CuAu2BiSe4 [No. 121] | optB88-vdW (remark: doubtful: it includes the strain energy of another functional's geometry) | ΔH_mix relative to Cu3BiSe4 (I-42m) and Au3BiSe4 (I-42m) 0.584 meV atom⁻¹